Calculated properties

When Ta_Ti (q = 0) (site 2 of 2) in TaTi3N4 in P-3m1 (32-atom supercell, referenced to the pure elements) is calculated with DFT (PBE), the E_form is 1.41 eV.